DFT results

compound, case, functional, remark, result
F_O defect in melt-quenched amorphous InGaZnO4 (quench rate: 3 K/ps), "O site originally coordinated by Zn (1.97 Å) and three In (2.10, 2.27 and 2.45 Å)", HISS, a learned potential made the glass; not checked against measurements; one site in one model, "ΔE for filling V_O with ½F2 (q = 0 → +1, EF = E_CBM, negative if favorable) -4.83 eV; ΔE for filling V_O with ½F2 (q = +2 → +1, EF = E_CBM, negative if favorable) -5.32 eV"
"methyl-terminated amorphous SiO2 with residual OH (2.8 Si-CH3 and 1.4 OH per nm²), a model of SiOCH", "reaction [C4H11O3Si]* + Ru(tmm)(CO)3 → [C4H11O3Si]Ru(tmm)(CO)2* + CO (Ru(tmm)(CO)3 = tricarbonyl(trimethylenemethane)ruthenium) at a full inhibitor layer of butyltrihydroxysilane (bound by Si(nBu)(OH)3 → SiC4H11O3* + H*; 2.8 per nm²), 1.45 nm² periodic slab model", rev-vdW-DF2//r2SCAN+rVV10, not checked against measurements; one patch of a glass that a learned potential made; the slab may have a lower form, "reaction energy to the adsorbed products, relative to the separated reactants 0.89 eV; ΔE_rxn (separated reactants → separated products) 1.03 eV"